Calculations on Co substituting for B in cubic boron monoarsenide (global-minimum configuration found for each charge state) with HSE (remark: it may have changed its form; not checked against measurements) yield a strain-induced shift in formation energy for the lowest-energy defect orientation, uniaxial stress along [110], -1% strain, q = 0 of 7 meV.